Calculated properties

diamond cubic elemental silicon, Se–F defect pair (Se_Si–Fᵢ), charge +1, atom: Si with 3 Si at 2.35 to 2.36 Å and 1 Se at 2.41 Å, 2.4 Å from the defect by HSE06 ΔSCF on r²SCAN geometries (remark: such values missed their lab check; one k-point can split like atoms by about 0.3 eV; the frozen core may make Si's shifts 10 to 20% too large) → Si 2p core-level shift relative to the perfect crystal 0.93 eV
HfO₂ with an interfacial layer of SiO₂ on Si₀.₇₅Ge₀.₂₅(001) strained to match silicon, O atom (bonded to 1 Si at 1.71 Å and 3 Hf at 2.27 to 2.33 Å; 2.0 Å into the amorphous HfO2 from the SiO2/HfO2 interface nearest the channel's upper face) in a stack by HSE06 ΔSCF (remark: atoms' shifts narrowly missed their lab check; one small model of the interface; the alloy is an ordered stand-in; includes this model's interface dipole) → O 1s binding energy shift with respect to the average peak position within the amorphous SiO₂ on the upper surface of the channel -0.23 eV
beta-trisilicon tetranitride, Ta interstitial (Taᵢ), charge 0, spin 1/2, about S6 symmetry, nucleus: Si with 4 N at 1.73 to 1.75 Å, 3.48 Å from the atom with the most spin, mean of 6 alike by r²SCAN on HSE06 geometries (remark: the isotropic part lacks core polarization) → Fermi-contact hyperfine coupling a for silicon-29 -1.05 MHz, anisotropic ²⁹Si hyperfine constant b (A∥ = a + 2b) -0.35 MHz
Ga vacancy with added 2 H near the interface of amorphous SiO2 on amorphous InGaZnO4 (model 2), 2.4 angstroms inside the InGaZnO₄ (amorphous) from interface 1 by hybrid DFT (HSE06) (remark: one site in one model; includes a wider rearrangement of the stack; not checked against measurements) → energy gained by binding 2 separate interstitial H atoms from 5.0 Å into a-InGaZnO₄ (positive if bound), E_F at the top of the a-InGaZnO₄ valence band 0.05 eV
θ-CuAl₂ (101)[010] symmetric tilt grain boundary containing interstitial H, 1 solute atom per 0.92 nm² by RPBE (remark: not checked against measurements; a lower structure of the clean boundary exists) → energy of the solute at its most stable segregation site minus that at an interstitial site in bulk CuAl₂ -0.07 eV
hafnium(IV) oxide [Pca2₁, No. 29], C–Mg defect pair (CO–MgHf), most stable geometry for each charge state by DD-r²SCAN (remark: not checked against measurements) → defect relaxation volume in charge state +4 at E_F = E_VBM 5.9 Å^3, relaxation volume (charge state +4, electron reservoir at the CBM) 13.1 Å^3, ∂E^f/∂ε_biax, (001) plane, tensile ε > 0, q = +4, E_F = VBM -171 meV/%, slope of defect formation energy vs. tensile strain, uniaxial stress along [100], charge +4, Fermi level at the valence band edge -108 meV/%
clean ruthenium (0001) surface, 1,3-dimethylimidazol-2-ylidene adsorbed, 1.01 nm² of surface per supercell by r²SCAN+rVV10 → supercell dipole moment change due to adsorption, positive when the positive end points to the vacuum 0.85 e Å, change in work function upon adsorption -1.55 eV, adsorption-energy ZPE correction -0.02 eV, harmonic adsorption entropy at 250 °C and 1 bar -219 J/(mol K)
AlSb [F-43m], Zn on Al's site by r²SCAN+rVV10 with HSE06 band edges + a hydrogenic model with r²SCAN's band mass (remark: spin-orbit coupling matters here, and is left out; this method missed its lab check) → transition level ε(0/−) measured from the VBM 0.06 eV, transition level ε(0/−) measured down from the CBM 1.70 eV; vs experiment: AlSb (F-43m): defect level above the valence band = 33 meV (for Zn, acceptor, ionization energy), defect level above the valence band = 33 meV (for Zn, acceptor, ionisation energy)
clean tungsten (110) surface, dicarbonyl(methylcyclopentadienyl)(nitrosyl)molybdenum adsorbed on a full inhibitor layer of bis(dimethylamino)dimethylsilane (bound by SiMe2(NMe2)2 → SiC4H12N* + C2H6N*; 1.3 per nm²), less one molecule per cell,, 1.48 nm² of surface per supercell by optB88-vdW//r²SCAN+rVV10 (remark: not checked against measurements) → molecular ΔE_ads (negative for binding) -4.15 eV
HfF₄ (bulk) [C2/c], etch reaction HfF4(s) + 3 CH4(g) → HfF(CH3)3(g) + 3 HF(g) by HSE06-D3(BJ)//r²SCAN+rVV10 (remark: only r2SCAN+rVV10 has a lab check's verdict) → net reaction energy per atom removed 9.24 eV
amorphous Ga2O3, O atom (bonded to 4 Ga; 3.24 Å from the defect) at an O vacancy (charge +2; the missing O was bonded to 3 Ga; nearest metals Ga at 2.4 Å, Ga at 2.5 Å, Ga at 2.6 Å, Ga at 3.5 Å and Ga at 3.5 Å) by HSE06 on r²SCAN geometries (remark: such values missed their lab check; a learned potential made the glass; includes a lasting rearrangement of the glass) → ¹⁷O quadrupole coupling constant (C_Q) -0.92 MHz
gaseous CuO⁻, singlet, anion of: copper monoxide by B2GP-PLYP-D3(BJ)//ωB97X-D3(BJ) → E_el(S = 1) − E_el(S = 0) 0.83 eV
α-cristobalite SiO2(101) with 4.9 NH2 per nm², etch step (*O)3Si(NH2) + HF(g) + NH3(g) → (*O)2SiF(NH2) + *OH + NH3(g) (HF breaking the Si-O back bond, with NH3 as the proton's relay), 1.63 nm² cell by RPBE//r²SCAN+rVV10 (remark: not checked against measurements; a better way to the gas may need less; the surface is metastable, as it has a lower form) → desorption energy E_des of the volatile product -0.20 eV
Re₃Ge₇ [Cmcm, No. 63], r²SCAN geometry, a < b < c setting by r²SCAN + Boltzmann transport with a constant mean free path (remark: this method missed its lab check; so anisotropic that a polycrystal's value can lie far from the mean) → 295 K ordinary Hall coeff. (low field, B along a, − for electrons, + for holes) -39.5 ×10⁻¹⁰ m³/C, 295 K ordinary Hall coeff. (low field, B along b, − for electrons, + for holes) -5.71 ×10⁻¹⁰ m³/C, ordinary Hall resistivity per unit field ρ_H/B at 295 K for weak B along c (negative for electron-like conduction) -2.66 ×10⁻¹⁰ m³/C, ordinary Hall coefficient R_0 in the weak-field limit at 295 K, averaged over directions (negative for electron-like carriers) -16.0 ×10⁻¹⁰ m³/C
(3 NH₂ + NH₃)/AlN(0001) with one adsorbate atop every surface Al, band of the rock of NH3 bonded to Al (6 modes per cell), computational cell 1.0 nm² in area by rev-vdW-DF2 (remark: the slab has an unscreened polarization field) → intensity-weighted ⟨ν̃_harm⟩ 885 cm^-1
surface decomposition of SiF₃I* to SiF₂I* + F* on the Si termination of CoSi₂(111) by RPBE//rev-vdW-DF2 (remark: a lower path, on which other bonds change too, may exist; the reactant is unbound in this method, so this means little) → forward activation barrier from the adsorbed reactant 1.34 eV